DFT results

r²SCAN gives rhombohedral Pb2GaNbO6 (space group R3) a volumetric mass density of 8.82 g/cm³, an energy above the convex hull of competing phases of 42 meV/atom and an atomisation energy per atom of 5.24 eV atom⁻¹. r²SCAN+D4 gives hexagonal GeSb2Te4 (space group R-3m) a volumetric mass density of 6.29 g/cm³ and an energy above the convex hull of competing phases of 7 meV/atom. In experiments on it, the density is 6.467 g/cm³ (stable, layered, calculated from lattice parameters).